{"formula": "Ba4CaCu2O6(CO3)", "sg": "Amm2", "xc": "r2SCAN+U+rVV10", "average volume per atom [A^3/atom]": 16}
{"formula": "TbZnPO", "sg": "R-3m", "xc": "HSE06+D3", "average volume per atom [A^3/atom]": 16}